Calculated properties

[SevenNet-l3i5 (machine-learned potential)] Zr3O (P6322), +0.5% biaxial strain in the (0001) plane: elastic strain energy = 0.440 meV/atom, mean in-plane normal stress in the tension-positive convention = 0.788 GPa
[PBEsol] Ga6PAs5 (Cm), -1% biaxial strain in the (010) plane: elastic strain energy = 2.381 meV/atom, mean in-plane normal stress in the tension-positive convention = -1.600 GPa
[PET-MAD-S 1.6 (machine-learned potential)] MoSi2-type Cr2Al, uniaxial ε_[100] = +2%, ε⊥ = 0: elastic strain energy = 4.314 meV/atom, tension-positive uniaxial stress = 5.597 GPa
[SevenNet-l3i5 (machine-learned potential)] TiSSe, atomically thin sheet, uniaxial strain of +4% in the sheet plane, transverse to the shortest primitive vector, no Poisson relaxation: elastic strain energy = 10.46 meV/atom, uniaxial membrane stress (negative in compression) = 2.322 N/m
[r2SCAN] BaSeP2O8 (#12), (001)-plane biaxial strain: -3%: elastic strain energy = 13.30 meV/atom, mean in-plane normal stress in the tension-positive convention = -4.915 GPa
[PBEsol] YBiO4 (#141), (001)-plane biaxial strain: -1.6%: elastic strain energy = 5.059 meV/atom, mean in-plane normal stress in the tension-positive convention = -3.091 GPa
[MACE-MPA-0 (machine-learned potential)] Hf3NbO8 (#65), ε_[001] = +2%, uniaxial: elastic strain energy = 2.620 meV/atom, tension-positive uniaxial stress = 3.770 GPa
[GFN1-xTB (tight binding)] GeSi2 (#164), (0001)-plane biaxial strain: +2.4%: elastic strain energy = 13.05 meV/atom, mean in-plane normal stress in the tension-positive convention = 3.653 GPa
[r2SCAN] H3GaNF3 (Aem2), +2.25% biaxial strain in the (010) plane, other dimensions held: elastic strain energy = 2.246 meV/atom, mean in-plane normal stress in the tension-positive convention = 2.437 GPa
[r2SCAN] Sc4SnSe3 (#65), (010)-plane biaxial strain: -2.25% (remark: doubtful): elastic strain energy = 14.97 meV/atom
[PET-OMAD-S (machine-learned potential)] In6N4PAs (#156), (0001)-plane biaxial strain: +2%: elastic strain energy = 7.049 meV/atom, mean in-plane normal stress in the tension-positive convention = 2.962 GPa
[r2SCAN] LaCuAg3Si2 (#38), biaxially strained by +3% in the (001) plane, cell otherwise fixed (remark: doubtful): elastic strain energy = 19.85 meV/atom
[PBEsol] Ga3Al2AsNP3 (C2221), +1.5% biaxial strain in the (001) plane, other dimensions held: elastic strain energy = 5.195 meV/atom, mean in-plane normal stress in the tension-positive convention = 2.986 GPa
[rVV10] rutile SnO2 (P42/mnm), +1.6% uniaxial strain along [110], other dimensions held: elastic strain energy = 3.371 meV/atom, tension-positive uniaxial stress = 5.442 GPa
[rev-vdW-DF2] PbS (P63mc), +1% biaxial strain in the (0001) plane: elastic strain energy = 0.912 meV/atom, mean in-plane normal stress in the tension-positive convention = 0.515 GPa
[GFN1-xTB (tight binding)] In5P2As3 (#119), biaxially strained by +1.6% in the (110) plane, cell otherwise fixed: elastic strain energy = 5.209 meV/atom, mean in-plane normal stress in the tension-positive convention = 1.848 GPa
[PET-OMAD-S (machine-learned potential)] Ag6Ge2O7 (#4), ε_[001] = +1%, uniaxial: elastic strain energy = 0.067 meV/atom, tension-positive uniaxial stress = 0.194 GPa
[PET-OMat-S (machine-learned potential)] Pb4SnSe2Te3 (#44), (010)-plane biaxial strain: +3%: elastic strain energy = 11.69 meV/atom, mean in-plane normal stress in the tension-positive convention = 1.689 GPa
[PET-MAD-S 1.6 (machine-learned potential)] InAl2B2BiSb4 (#44), under +2.25% shear between [001] and [100]: elastic strain energy = 1.879 meV/atom, shear stress = 1.048 GPa
[SevenNet-0 (machine-learned potential)] double perovskite LiLa2NbO6, (001)-plane biaxial strain: -1.2%: elastic strain energy = 1.803 meV/atom, mean in-plane normal stress in the tension-positive convention = -1.825 GPa
[MACE-MPA-0 (machine-learned potential)] Ru3Al2Si (#65), (100)-plane biaxial strain: +4.5%: elastic strain energy = 59.86 meV/atom, mean in-plane normal stress in the tension-positive convention = 14.20 GPa
[PET-OMat-S (machine-learned potential)] UFe4Si4 (#87), (001)-plane biaxial strain: +2.4% (remark: not the ground state): elastic strain energy = 15.66 meV/atom, mean in-plane normal stress in the tension-positive convention = 7.100 GPa
[PBEsol] Ba5SnS6 (#12), (100)-plane biaxial strain: +3%: elastic strain energy = 11.03 meV/atom, mean in-plane normal stress in the tension-positive convention = 1.937 GPa
[MACE-MPA-0 (machine-learned potential)] Ge5Si4C (#44), (001)-plane biaxial strain: -1.5%: elastic strain energy = 2.671 meV/atom, mean in-plane normal stress in the tension-positive convention = -1.456 GPa